First-principles data

When Li2CdSiS2Se2 [No. 6] is calculated with MS2, the theoretical band gap is 2.47 eV.